Calculated properties

We ran r2SCAN+rVV10 on trigonal LaInAs2 (P3m1) and found that its ΔEf is -0.89 eV atom⁻¹.
We ran r2SCAN+rVV10 on HgNb2S4 (R-3m) (remark: the magnetic order is undecided) and found that its maximum local moment m_max is 0.32 μ_B, its spontaneous magnetization is 0.00 T, its absolute value of the spin polarization at EF is 0.00 % and its energetic preference for ferromagnetism over the lowest-lying alternative ordering is -0.4 meV per magnetic atom.
When monoclinic Te6S3O20 (Pm) is calculated with r2SCAN+D4, the volume is 14.7 Å^3/atom.
When tetragonal ordered SrHf0.25Ti0.75O3 (P4/mnc) is calculated with HSE06, the calculated E_gap is 3.82 eV.
When the hexagonal CsTi3W6Si18N36(0001) surface (P-6m2) (slab: large) is calculated with learned potential, on a structure that it relaxed and DFT didn't, the E_ads(O) from an ML potential on its own relaxed geometry without DFT relaxation is 1.72 eV.
We ran r2SCAN on tetragonal Sc4ZrN5 (I4/mmm) and found that its mass per unit volume is 4.93 g/cm³, its signed distance to the hull of all other phases (positive above) is 8 meV/atom, its E_coh is 6.74 eV atom⁻¹ and its total density of states (TDOS) at EF is 0.13 per eV per atom.
When SmThGe2 (Cmcm) is calculated with PBEsol, the shear modulus of elasticity is 46 GPa and the modulus of elasticity in tension is 116 GPa.
We ran r2SCAN on the hexagonal V2Mn3As3(0001) surface (P63/mcm) and found that its r²SCAN adsorption energy E_ads of molecularly adsorbed NH3 is -1.09 eV.